Simulation summary

At the PBE level, YScGa₂N₄ (Cm) (on the lattice of YScAl2N4) shows a hole effective mass mh* harmonically averaged over directions of 0.642 mₑ.

According to PBEsol, WRu₃O₈ (C2/m) (-3% biaxial strain in the (010) plane) has a density of states within about 0.4 eV of the Fermi energy of 0.638 states/eV per atom, a strain energy Es of 8.863 meV/atom and an average in-plane stress (tensile positive) of -1.762 GPa.

According to LDA, ZrWSi2 (Pmmm) has a formation enthalpy of -0.21 eV/atom.

At the SCAN level, AuAg (P-6m2) (remark: doubtful: it includes the strain energy of another functional's geometry) shows an energy relative to the R-3m phase of -21.02 meV/atom.

According to WC, ZrSi (Cmmm) has a density of states within about 0.2 eV of the Fermi energy of 0.477 states/eV per atom and a mean magnitude of the group velocity on the Fermi surface of 4.352 10⁵ m/s.

According to r2SCAN, Bi2Se (P-3m1) (+3% biaxial strain in the (10-10) plane) has a c-axis length of 25.18 Å, a mass per unit volume of 8.392 g/cm³, an average nearest-neighbor distance ⟨dNN⟩ of 3.001 Å, a minimum distance from Se to its nearest neighbors of 2.915 Å, a distance from Se to its farthest first-shell neighbor of 3.446 Å and an ε⊥ (normal to the (10-10) plane) of -2.481 %.

According to PBE, FeCo₂Ni (P4mm) has a bare c-axis plasma frequency ωp,c of 5.583 eV, a directionally averaged resistivity–mean free path product of 7.216 10⁻¹⁶ Ω m², a ρλ figure of merit for basal-plane transport of 6.230 10⁻¹⁶ Ω m² and a ρ × λ parallel to the c axis of 10.56 10⁻¹⁶ Ω m².

According to PBE+D3(BJ), AsF5 (I4/m) (+0.8% biaxial strain in the (001) plane) has a c-axis length of 3.854 Å, a mass per unit volume of 3.375 g/cm³, an average nearest-neighbor distance ⟨dNN⟩ of 1.762 Å, a minimum distance from As to its nearest neighbors of 1.729 Å, a distance from As to its farthest first-shell neighbor of 1.927 Å and an ε⊥ (normal to the (001) plane) of -0.049 %.

At the optB88-vdW+U level, Sr₂TiSnO₆ (P4/mmm) shows an atomic volume of 13.0 Å³/atom.

According to HSE06@PBE, rhombohedral Ba₂BiSbO₆ (-0.8% biaxial strain in the (10-10) plane) has a calculated Eg^dir of 4.096 eV.

According to PBEsol, Fe₂RhCo (Fm-3m) has a density of states within about 0.2 eV of the Fermi energy of 0.920 states/eV per atom, a mean magnitude of the group velocity on the Fermi surface of 2.910 10⁵ m/s, a spin polarization ratio near the Fermi energy of -70.35 % and a max. atomic spin moment ms of 2.921 Bohr magnetons.

According to PBEsol, AuPt (P4/mmm) has a ΘD (elastic) of 187.8 K.

According to PET-OMAD-S (machine-learned potential), Hg₆ZnSeTe₆ (R3m) has a formation enthalpy of -0.16 eV/atom.

According to GFN1-xTB (tight binding), AlGa₃N₄ (Pm-3m) has a Voigt–Reuss–Hill shear modulus of 67.21 GPa, an E_VRH of 168.8 GPa, an elastic stiffness constant C11 of 211.0 GPa, an elastic stiffness constant C12 of 66.95 GPa, an elastic stiffness constant C44 of 64.17 GPa and an isotropic Poisson ratio (VRH) of 0.255.

According to MACE-MPA-0 (machine-learned potential), LiPtAgGa (F-43m) has a lowest optical-branch frequency at the BZ center (negative for an imaginary mode) of 113.8 cm^-1.

At the PET-OMAD-S (machine-learned potential) level, Li2PbAl (P4/mmm) shows a bulk modulus B of 35 GPa.

At the LAK level, IrCu2 (I4/mmm) shows a density of states within about 0.2 eV of the Fermi energy of 0.813 states/eV per atom and a mean magnitude of the group velocity on the Fermi surface of 4.056 10⁵ m/s.

According to PBE, ZnSc (Pm-3m) (on the lattice of ZnEr) has a calculated band gap of 0.00 eV.

According to r2SCAN, B2 TiRh (Pm-3m) has a density of states within about 0.2 eV of the Fermi energy of 1.350 states/eV per atom and a mean magnitude of the group velocity on the Fermi surface of 3.598 10⁵ m/s.

According to PET-OMAD-S (machine-learned potential), CuBiS3 (C2/m) (at 6 GPa) has a H − H(R-3c) of -141.3 meV/atom.

At the HSE06 level, MgSnV₂O₈ (Amm2) shows a calculated Eg^dir of 2.173 eV.

According to PBE, CaZn2Cu3 (Cmmm) (+1.5% uniaxial strain along [100]) has a calculated band gap of 0.00 eV.

At the PBEsol level, Ga₂AlAsSb₂ (P3m1) shows a Voigt–Reuss–Hill shear modulus of 33.65 GPa, an E_VRH of 84.47 GPa, an elastic stiffness constant C11 of 108.5 GPa, an elastic stiffness constant C12 of 35.33 GPa and an elastic stiffness constant C13 of 28.62 GPa.

According to PBE, cubic double perovskite Ba₂YBiO₆ (on the lattice of Ba2YNbO6) has an εs of 33.8.

According to LDA, Cs₄P₂S₅ (Cm) (remark: doubtful) has a hole effective mass mh* harmonically averaged over directions of 2.890 mₑ.

At the PET-OMat-S (machine-learned potential) level, LuCo₃Ag₂ (P6/mmm) (remark: without LO-TO splitting) shows a highest optical phonon frequency at Γ of 262 cm^-1.

According to PBE+U, Eu₃Au₄Sn₄ (I-43m) has a magnetic moment of 1.94 μB per atom.

According to r2SCAN+rVV10, a nanosheet of WMoO₆ (remark: doubtful) has an IP of 9.14 eV.

At the PBEsol level, Sr2GeReO6 (P-3m1) (remark: not the ground state) shows a magnetic moment of 0.27 μB per atom.

At the r2SCAN level, LaYPt4Sn4 (P4mm) shows a calculated band gap of 0.00 eV.

According to PBE, Co₃Cu (P-6m2) has a magnetic moment of 1.19 μB per atom.

According to LAK, YAlBN₃ (P3m1) has a calculated band gap of 1.94 eV.